First-principles data

r2SCAN+D3(BJ) gives NbMo<sub>2</sub>TiS<sub>8</sub> (Imm2) a DOS within ~0.4 eV of E<sub>F</sub> of 0.192 states/eV per atom, a spin polarization P close to the Fermi level of 29.87 % and a largest local spin magnetic moment μ<sub>spin</sub> of 0.409 Bohr magnetons.

hybrid DFT (HSE06) gives an Au-on-Pd substitution in Al<sub>2</sub>Pd (Pnma) (sublattice concentration 1/8) a DOS within ~0.4 eV of E<sub>F</sub> of 0.189 states/eV per atom.

r2SCAN+rVV10 gives Ru<sub>2</sub>Zr<sub>3</sub>Si<sub>4</sub> (C2/m) a DOS within ~0.4 eV of E<sub>F</sub> of 0.469 states/eV per atom.

revTPSS gives RhIr<sub>3</sub>Cr<sub>12</sub> (Fm-3) a DOS within ~0.4 eV of E<sub>F</sub> of 1.385 states/eV per atom.